HISS predicts that the (100) surface of InGaNSb in Pmn21 (11.5 Å film) (remark: doubtful: this k-mesh is coarse for a metal) has an E_vac − E_VBM of 5.09 eV.

PBEsol predicts that the (100) surface of LiAgMoO4 in I-4 (10.1 Å film) has an E_vac − E_VBM of 6.85 eV.

r2SCAN predicts that the (010) surface of Rb2NaMnO4 in P21/m (14.9 Å film) has an E_vac − E_VBM of 3.96 eV.

sX-LDA gives a sheet of Sn3TeSe8 in R-3m (2 layers) (remark: doubtful: this k-mesh is coarse for a metal) an E_vac − E_VBM of 6.10 eV.

HSE06 predicts that the (100) surface of Cs2PbCl2Br2 in I4/mmm (14.0 Å film) has an E_vac − E_VBM of 5.79 eV.

PBEsol predicts that a sheet of LiH2N has an E_vac − E_VBM of 4.37 eV.

r2SCAN+rVV10 gives a 2D slab of Bi₃InSb₂Te₉ (remark: doubtful) an E_vac − E_VBM of 5.35 eV.

PBEsol predicts that the (100) surface of SnGeO4 in Pmmm (7.6 Å film) has an E_vac − E_VBM of 6.56 eV.

PBEsol+D3 predicts that a 2D slab of In₂Al₂S₃Se has an E_vac − E_VBM of 6.13 eV.

HSE06 gives the (0 1 0) surface of monoclinic CaBiO₂Cl in P2₁/m (6.1 Å thin film) an E_vac − E_VBM of 6.07 eV.

PBEsol predicts that the (0 0 1) surface of monoclinic Ge₂Si₃ in C2/c (H-terminated 9.3 Å slab) has an E_vac − E_VBM of 4.81 eV.

MVS predicts that the (100) surface of FrRb4H5 in Immm (6.4 Å film) has an E_vac − E_VBM of 3.19 eV.

r2SCAN gives a 2D slab of TlOCl an E_vac − E_VBM of 7.84 eV.

r2SCAN+D3(BJ) predicts that a 2D slab of rhombohedral MgTe in R-3m (3-layer slab) has an E_vac − E_VBM of 5.88 eV.

LDA gives a 2D slab of monoclinic Mo₅Se₉Te in Cm (1L) (remark: doubtful) an E_vac − E_VBM of 5.70 eV.

r2SCAN+rVV10 predicts that the Mn_Ca⁰ defect in a sheet of Ca₂MnI₆ (calculated in a cell of 36 atoms) has an E_vac − E_VBM of 6.41 eV.